DFT results

formula	space group	system	method	remark	result	observed
AgAuNiSb	P3m1	-	GGA-PBEsol	-	energy of formation 0.20 eV/atom	-
NiBa4	Pm-3m	-	LDA	doubtful: it includes the strain energy of another functional's geometry	energy of formation 0.10 eV/atom	-
C3Si	Pmma	+3% biaxial strain in the (001) plane	r2SCANh	-	computed band gap 1.60 eV	-
CrCu5As	P4/mmm	-	PET-OMat-S (machine-learned potential)	not the ground state; doubtful: it relaxed to a cell whose proportions differ from the given one's by over 8%	lowest optical phonon at the zone centre (negative if imaginary) 97.91 cm⁻¹	-
LiNbO3-type MgTiO3	R3c	+2% biaxial strain in the (0001) plane	AM05	-	hole mass (harmonic mean over directions) 2.180 m_e	-
Cd5S2Se2Te	P-1	-	HSE	-	density of states within about 0.4 eV of the Fermi level 0.055 states/eV per atom	-
In6PAs5	C222	-	r²SCAN	doubtful: the gap is so narrow that the bands may be inverted	hole mass (harmonic mean over directions) 0.046 m_e	-
TaIr2	Pnma	-	SevenNet-0 (machine-learned potential)	-	volume 15.7 Å³/atom	-
AlCoPtMn	F-43m	-	HSE12s	-	computed band gap 0.00 eV	-
Y2ZnGeN4	I-42m	-	vdW-DF2	-	elastic constant C13 83.35 GPa; elastic constant C33 132.2 GPa; elastic constant C44 36.78 GPa; Poisson's ratio (Hill average) 0.353; longitudinal speed of sound in a polycrystal 5.422 km/s; transverse speed of sound in a polycrystal 2.586 km/s	-
ZrP2O6H2	P-3m1	+1.6% biaxial strain parallel to (0001)	r2SCANh	-	computed band gap 5.65 eV	-
Cu3AgPd2	I4/mmm	I4/mmm configuration, 67% heteroatomic pairs	MACE-MPA-0 (machine-learned potential)	-	energy of formation -0.07 eV/atom	-
HfSi3C4	Amm2	Imm2 configuration, 42% heteroatomic pairs	evGW0@r2SCAN	-	computed band gap 1.56 eV	-
chalcopyrite AlAgSe2	-	-	HSE03	-	computed smallest direct gap 2.123 eV; median energy of the optical transitions 6.263 eV	band gap = 2.55 eV (chalcopyrite)
Cd2Cu4SiGeS8	Amm2	in the Cu4Zn2SiGeS8 lattice	HSE12s	-	computed band gap 2.45 eV	-
Cd2Ag3PO6	C2/m	-	MACE-MPA-0 (machine-learned potential)	-	volume 14.0 Å³/atom	-
MnFe2	P-3m1	-	TM	-	energy of formation 0.07 eV/atom	-
TiC	P-6m2	-	GFN1-xTB (tight binding)	doubtful: the cell is unstable against strain in DFT	bulk modulus 213 GPa	TiC (Fm-3m): bulk modulus = 247 GPa (initial value from lattice parameter compression, shock-based marker pressure scale, high-pressure X-ray diffraction)
GaInCd2Ag2	Pm	+1.2% biaxial strain parallel to (001)	r²SCAN	-	lattice constant a 5.605 Å; lattice constant b 3.114 Å; lattice constant c 6.976 Å; density 8.542 g/cm³; mean distance to the nearest neighbour 2.849 Å; shortest distance from Cd to its first shell of neighbours 2.888 Å	-
Zr2Hf4TaMoGe4	I4mm	-	GGA-PBEsol	-	density of states within about 0.4 eV of the Fermi level 0.679 states/eV per atom; shear modulus (Hill average) 38.07 GPa; Young's modulus (Hill average) 105.0 GPa; elastic constant C11 236.6 GPa; elastic constant C12 90.79 GPa; elastic constant C13 90.75 GPa	-
Ga2Pd2PtLa	Cmmm	-2.4% biaxial strain parallel to (010)	r²SCAN	-	volume 17.8 Å³/atom	-
MnCo2Al	Fm-3m	+1.6% biaxial strain in the (110) plane	optB88-vdW+SOC	-	density of states within about 0.2 eV of the Fermi level 0.535 states/eV per atom; largest spin moment on one atom 2.612 μB; largest orbital moment on one atom, in size 0.017 μB	-
TlLi2BiCl6	R-3	at 1 GPa	HSE	-	lattice constant a 6.561 Å; lattice constant c 22.61 Å; density 3.783 g/cm³; mean distance to the nearest neighbour 2.596 Å; shortest distance from Tl to its first shell of neighbours 3.171 Å; longest distance from Tl to its first shell of neighbours 3.171 Å	-
PtHf2Si2	C2/m	-	PET-OMat-S (machine-learned potential)	without LO-TO splitting	top optical phonon 411 cm-1	-